According to AM05, MnTiCa2O6 [#123] (remark: not the ground state) has a largest spin moment on one atom of 2.458 μB.
At the GGA-PBEsol level, AgTi2 [#139] (with the lattice vectors of Zr2Ag) (remark: doubtful) shows a density of states within about 0.2 eV of the Fermi level of 0.677 states/eV per atom.